DFT results

crystal & space group & method & elastic constant C44 [GPa] & Poisson's ratio (Hill average) & longitudinal speed of sound in a polycrystal [km/s] & transverse speed of sound in a polycrystal [km/s] & elastic Debye temperature [K] \\
\hline
TaVC & P31m & SevenNet-0 (machine-learned potential) & 70.18 & 0.377 & 5.435 & 2.414 & 347.5 \\